Simulation summary

Q: What does DFT-r2SCAN give for manganese substituting for silicon in cubic trimolybdenum silicide (Mo₃Si) [Pm3̄n]?
A: The Bader charge on Mn is 0.19 e, the local magnetic moment on Mn is 3.28 μB, the relaxation volume is 2.3 Å³ and the nearest Mn–Mo separation is 2.75 Å.

Q: What does DFT-r2SCAN give for Mn on Al's site in NiAl [Pm-3m] (CsCl type structure, 108-site supercell) (remark: the lone C has another site of nearly the same energy)?
A: The Bader charge on Mn is 0.59 e, the nearest Mn–Ni separation is 2.51 Å, the Mn off-site displacement is 0.00 Å, the Mn coordination number (CN) is 14, the relaxation volume is 1.1 Å³ and the isotropic part of the elastic dipole tensor is 1.2 eV.

Q: What does DFT-r2SCAN give for Mn on Ta's site in TaN [P-6m2]?
A: The Bader charge on Mn is 0.92 e, the local magnetic moment on Mn is 3.25 μB, the relaxation volume is -2.2 Å³, the nearest Mn–N separation is 2.28 Å and the nearest Mn–Ta separation is 2.83 Å.

Q: What does DFT-r2SCAN give for a manganese interstitial defect in hexagonal molybdenum monocarbide (MoC) [P6̄m2]?
A: The Bader charge on Mn is 0.18 e, the local magnetic moment on Mn is 0 μB, the relaxation volume is 14.9 Å³ and the nearest Mn–C separation is 1.73 Å.